Simulation summary

Crystal	Symmetry	Theory	Volume [Å³ per atom]
Fe5Co4Pd	P4/mmm	MACE-MPA-0 (machine-learned potential)	12.2